Calculated properties

When the aqueous-phase conversion of [Co(H2O)6]³⁺ to [CoBr(H2O)5]²⁺ by coordination of Br⁻ and loss of H2O is calculated with DLPNO-CCSD(T)/CBS//B3LYP-D4 plus ωB97M-V/SMD solvation with no outer waters (remark: the same calculation in ωB97M-V/SMD missed its lab check; the method's mean absolute error on like measurements is 9.5 log units; a large T1 diagnostic; a species may have a lower form), the log10 of the binding constant at 25 °C is 17.1.
When the aqueous equilibrium [InBr(H2O)5]²⁺ + Br⁻ ⇌ [InBr2(H2O)4]⁺ + H2O is calculated with PBE0-D3(BJ)/SMD//B3LYP-D4 with 12 explicit outer waters (remark: the same calculation in ωB97M-V/SMD missed its lab check; the method's mean absolute error on like measurements is 3.3 log units), the log10 of the binding constant at 25 °C is 2.5.